Computed values

compound & symmetry & system & functional & ionization potential [eV] \\
\hline
triclinic ScPS$_4$ (scandium thiophosphate) & P$\bar{1}$, No. 2 & atomically thin sheet, 2L & r²SCAN+D3(BJ) & 6.69 \\